Computed values

Task: estimate the PBEsol on HSE06 geometries result for Zn on In's site next to a vacancy of In in bixbyite In2O3 in Ia-3 (charge -1, spin 1/2, on the In site with 6 O at a mean 2.18 Å and the In site with 6 O at a mean 2.19 Å, about C1 symmetry, nucleus: In with 6 O at 2.11 to 2.47 Å, 2.47 Å from the atom with the most spin) (remark: the isotropic part lacks core polarization).
Answer: ¹¹⁵In isotropic hyperfine constant -38.0 MHz and b(¹¹⁵In) (A∥ = a + 2b) 0.53 MHz

Q: What does PBEsol on HSE06 geometries give for a zinc divacancy (V$_{\mathrm{Zn}}$–V$_{\mathrm{Zn}}$) in InGaZnO$_{4}$ (IGZO) in P2/m (Ga and Zn ordered in rows, charge -1, spin 1/2, about C1 symmetry, nucleus: In with 6 O at 2.08 to 2.27 Å, 2.27 Å from the atom with the most spin) (remark: the isotropic part lacks core polarization)?
A: The ¹¹⁵In isotropic hyperfine constant is -49.6 MHz and the b(¹¹⁵In) (A∥ = a + 2b) is 2.65 MHz.

Q: What does DD-PBE0 on HSE06 geometries give for B on Si's site next to In on Si's site in diamond cubic Si in Fd-3m (charge -1, spin 1/2, about C3v symmetry, nucleus: In with 1 B at 2.46 Å and 3 Si at 2.56 Å, part of the defect, 2.46 Å from the atom with the most spin) (remark: the isotropic part lacks core polarization)?
A: The ¹¹⁵In isotropic hyperfine constant is -13.6 MHz and the b(¹¹⁵In) (A∥ = a + 2b) is 71.7 MHz.

Q: What does PBEsol on HSE06 geometries give for an In vacancy (V$_{\mathrm{In}}$) in ZB indium phosphide (charge 0, spin 1/2, about Cs symmetry, nucleus: In with 3 P at 2.59 to 2.60 Å, with the most spin) (remark: a lower, rearranged state exists; the state is in doubt; the isotropic part lacks core polarization)?
A: The ¹¹⁵In isotropic hyperfine constant is 3133 MHz and the b(¹¹⁵In) (A∥ = a + 2b) is 70.2 MHz.

Q: What does PBEsol on HSE06 geometries give for In on Zn's site next to a vacancy of Zn in wurtzite ZnO in P63mc (charge 0, spin 1/2, about C1 symmetry, nucleus: In with 4 O at 1.98 to 2.16 Å, part of the defect, 4.56 Å from the atom with the most spin) (remark: the isotropic part lacks core polarization)?
A: The ¹¹⁵In isotropic hyperfine constant is -6.13 MHz and the b(¹¹⁵In) (A∥ = a + 2b) is -0.02 MHz.